PBE run on TiMoN2 (titanium molybdenum nitride) [P-3m1], ε_biax = +0.5% in the (0001) plane finished: lattice parameter along the a axis = 2.879 angstrom, unit cell dimension c = 5.556 angstrom, ρ_calc = 7.157 g/cc, average distance from each atom to its closest neighbor = 2.151 angstrom, shortest bond length from Ti to its first coordination sphere = 2.135 angstrom, maximum distance from Ti to its first-shell neighbors = 2.135 angstrom
MACE-MPA-0 (machine-learned potential) run on In6SiS [P-6m2] (remark: without LO-TO splitting) finished: highest-frequency Γ mode without LO–TO splitting = 268 1/cm